{"compound": "Li5NCl2", "space_group": "R-3m", "system": "O_N defect, substituted fraction x = 1/4", "method": "AM05", "remark": "doubtful", "total magnetization of the cell [μ_B]": 0.474, "highest spin magnetic moment among all atomic sites [μ_B]": 0.006}